Computed values

According to LDA, Ir₂Ge₃ (C2/c) has a density of states within about 0.2 eV of the Fermi level of 0.262 states/eV per atom.
According to r2SCAN+rVV10, Sn₃Te₄ (R-3m) has a density of states within about 0.2 eV of the Fermi level of 0.200 states/eV per atom.
At the PBEsol level, CuCrTe2 (R-3m) shows a density of states within about 0.2 eV of the Fermi level of 0.171 states/eV per atom, a mean Fermi velocity of 3.030 10⁵ m/s, a spin polarisation near the Fermi level of 68.67 %, a shear modulus (Hill average) of 12.19 GPa, a Young's modulus (Hill average) of 33.95 GPa and an elastic constant C11 of 61.31 GPa.
At the MS-B86bl level, Sc5Sb4S (Immm) (-2.4% uniaxial strain along [010]) shows a density of states within about 0.2 eV of the Fermi level of 0.253 states/eV per atom.
At the r2SCAN+rVV10 level, HfMo2Se2Te4 (P3m1) (on the lattice of TiMo2Se2Te4) shows a density of states within about 0.2 eV of the Fermi level of 0.189 states/eV per atom.
According to TPSS, TiGe (P6₃/mmc) has a density of states within about 0.2 eV of the Fermi level of 0.280 states/eV per atom and a mean Fermi velocity of 3.443 10⁵ m/s.
According to revTPSS, BaCaScTiO₆ (F-43m) has a density of states within about 0.2 eV of the Fermi level of 0.578 states/eV per atom.
According to r2SCAN, L12 Pt₃Sn (+3.6% [110]/[001] shear strain) has a density of states within about 0.2 eV of the Fermi level of 0.291 states/eV per atom, a mean Fermi velocity of 3.131 10⁵ m/s, an energy relative to the unstrained cell of 4.760 meV/atom and a shear stress of 2.676 GPa.
At the GAM level, Cr₂Ru (Fd-3m) (at p = 3 GPa) shows a density of states within about 0.2 eV of the Fermi level of 0.827 states/eV per atom.
At the HSE06 level, Ti₄MnPd₃ (P4/mmm) (remark: doubtful: the cells may be in different spin or electronic states, so their differences needn't come from the stated change) shows a density of states within about 0.2 eV of the Fermi level of 0.758 states/eV per atom.
According to LDA+SOC, NiCrSb₂ (P6₃/mmc) (remark: not the ground state) has a density of states within about 0.2 eV of the Fermi level of 0.830 states/eV per atom, a largest spin moment on one atom of 3.004 μB and a largest orbital moment on one atom, in size of 0.003 μB.
According to PBEsol, TaNi₆Sb (P4/mmm) has a density of states within about 0.2 eV of the Fermi level of 0.746 states/eV per atom, a shear modulus (Hill average) of 84.30 GPa, a Young's modulus (Hill average) of 223.2 GPa, an elastic constant C11 of 307.5 GPa, an elastic constant C12 of 167.7 GPa and an elastic constant C13 of 167.0 GPa.
According to PBEsol, MnCo₂Ga₃ (P4/mmm) (at p = 8 GPa) has a density of states within about 0.2 eV of the Fermi level of 0.428 states/eV per atom, a spin polarisation near the Fermi level of -5.80 %, a largest spin moment on one atom of 2.186 μB, a magnetocrystalline anisotropy (positive for an easy axis) of 0.075 meV/atom, a magnetocrystalline anisotropy per volume (positive for an easy axis) of 1.061 MJ/m³ and an orbital moment of the most magnetic element of 0.027 μB.
According to PBEsol, NpSe₂ (P4/nmm) has a density of states within about 0.2 eV of the Fermi level of 2.167 states/eV per atom, a spin polarisation near the Fermi level of 90.65 % and a largest spin moment on one atom of 3.747 μB.
At the PBEsol level, La2NiCuGe4 (Amm2) shows a density of states within about 0.2 eV of the Fermi level of 0.350 states/eV per atom.
At the r2SCAN level, Zr2P2Te (Immm) shows a density of states within about 0.2 eV of the Fermi level of 0.081 states/eV per atom.
At the PBEsol level, CdSc₂Zr (P4/mmm) shows a density of states within about 0.2 eV of the Fermi level of 1.058 states/eV per atom.
According to r2SCAN, SrAuSi₂ (Cmcm) (with the lattice vectors of SrPdSi₂) has a density of states within about 0.2 eV of the Fermi level of 0.323 states/eV per atom.
According to BLYP, TiTaPt2AlCu3 (Pmm2) (-2% biaxial strain in the (001) plane) has a density of states within about 0.2 eV of the Fermi level of 0.646 states/eV per atom.
According to LDA, CdMg₅ (P-62m) has a density of states within about 0.2 eV of the Fermi level of 0.368 states/eV per atom.
At the r2SCAN level, TaRhCoZn (F-43m) shows a density of states within about 0.2 eV of the Fermi level of 0.414 states/eV per atom, a mean Fermi velocity of 3.081 10⁵ m/s, a spin polarisation near the Fermi level of 87.47 % and a largest spin moment on one atom of 1.277 μB.
According to MS1, IrSn2 (Fm-3m) (+1.5% biaxial strain in the (110) plane) has a density of states within about 0.2 eV of the Fermi level of 0.416 states/eV per atom, a mean Fermi velocity of 7.588 10⁵ m/s, an energy relative to the unstrained cell of 4.654 meV/atom and a mean in-plane stress, positive in tension of 2.621 GPa.
At the LDA level, FeCuGa₂ (P4/mmm) (ε_[001] = +2.4%, uniaxial) (remark: doubtful: it relaxed to a cell whose proportions differ from the given one's by over 8%) shows a density of states within about 0.2 eV of the Fermi level of 0.637 states/eV per atom, a mean Fermi velocity of 3.763 10⁵ m/s, a spin polarisation near the Fermi level of 2.68 %, a largest spin moment on one atom of 0.706 μB, a magnetocrystalline anisotropy (positive for an easy axis) of 0.014 meV/atom and a magnetocrystalline anisotropy per volume (positive for an easy axis) of 0.186 MJ/m³.
At the r2SCAN level, MoRu₅ (Cmmm) (at p = 3 GPa) shows a density of states within about 0.2 eV of the Fermi level of 1.055 states/eV per atom.